Computed values

| Compound | System | Theory | Remark | ¹⁷O NMR quadrupolar coupling parameter C_Q [MHz] |
|---|---|---|---|---|
| amorphous InGaZnO4 | O atom (bonded to 1 In, 1 Ga and 1 Zn at 1.83 to 2.06 Å), defect-free, quenched sample 6 | r²SCAN with semicore states | such values missed their lab check; a learned potential made the glass; the sign means little, as η is near 1 | 5.52 |